Calculations on an O atom (bonded to 3 Ga; 2.71 Å from the defect) at an O vacancy holding one H (charge -1; as H on metal; the missing O was bonded to 1 In, 1 Ga and 1 Zn; nearest metals Ga at 1.8 Å, Zn at 1.9 Å, In at 2.6 Å, Ga at 2.8 Å and Ga at 3.4 Å) in a-InGaZnO₄ (low density, 5.53 g/cc) with r2SCAN (remark: not checked against measurements; a learned potential made the glass; metals trap two of the electrons, and in HSE06 such forms are almost never as stable as charge +1; without the cell's charged background, about 0.2 eV higher per unit of positive charge; with the core hole its sign may differ) yield an initial-state O 1s binding-energy shift (relative to its element's mean in the defect-free film) of 1.20 eV and an initial-state O 1s binding-energy shift (relative to the same atom without the defect) of 0.34 eV.